hydrogenated amorphous carbon (a-C:H, 36 at.% H, C96H54 cell), reaction C=C + H2O → C(OH)-CH of one molecule with one C=C bond, at one 1.34 Å bond picked as typical, with the attacked C bonded to 1 H and 2 C, and the double bond's other C to 1 H and 2 C at angles of 119° and 121° to the bond, at the transition state by r2SCAN+rVV10 (remark: the glass is a bond-switching model) → Bader charge of the attacked C 0.05 e, Bader charge of the double bond's other C -0.13 e, Bader charge of the molecule's O -1.10 e, Bader charge of the transferred H 0.32 e